First-principles data

Crystal & Space group & System & Method & Result \\
\hline
tetragonal AlN2Y & P4/mmm & - & HSE & density 5.007 g/cm³; mean distance to the nearest neighbour 2.272 Å; mean distance from Y to its 6 nearest neighbours 2.285 Å; mean distance from Al to its 6 nearest neighbours 2.285 Å \\
tetragonal H2PdRb2(100) & I4/mmm & slab thickness = 10.6 Å & PET-OMat-S (machine-learned potential) & surface energy 0.4 J/m² \\